Computed values

## BN (space group P-6m2), nanosheet, 3-layer
PBE0@PBE results
ionization potential (IP): 6.97 eV

## TiWTaC3 (space group Pm), V_Ti^{×} (site 1 of 2), 24 atoms per supercell, pure elements as reference
PBE results
formation enthalpy: 4.74 eV

## SrZrO3 (space group Pnma), (001) surface, 5.8 Å film
PBE results
surface energy γ: 0.97 J m⁻²

## NaBiSO (space group I41md)
mBJ results
harmonic average of the effective mass of holes over crystal directions: 0.367 m0

## Cd2ZnSe2Te (space group Cm), neutral Cd vacancy (site 4 of 4), 36-atom cell
HSE06 results
remark: doubtful
net spin magnetic moment per cell: 2 Bohr magnetons

## TiMo4 (010) (space group Fmmm), film thickness 6.8 Å
PBE results
electron work function: 4.69 eV

## TaWS4 (space group Pmma)
PBE+rVV10L results
remark: doubtful: it includes the strain energy of another functional's geometry
ΔH_f: -0.99 eV atom⁻¹

## C3Si (space group R3m)
Tersoff (force field) results
volume per atom: 8.9 Å3/atom